Computed values

We ran r²SCAN on SrAl (space group I4/mmm) and found that its phonon-limited resistivity at 300 K is 104.8 μΩ cm.